Calculated properties

| Formula | Symmetry | Case | Functional | Sn Mössbauer isomer shift with respect to CaSnO$_3$ or SnO$_2$ [mm/s] | QS(Sn) [mm/s] | EFG V$_{zz}$ (Sn) [×10²¹ V/m²] | Quadrupole asymmetry parameter for tin |
|---|---|---|---|---|---|---|---|
| Ba-Pt-Sn compound BaPtSn | C2/m | 119Sn Mössbauer spectrum | r²SCAN | 1.94 | -1.30 | 14.2 | 0.81 |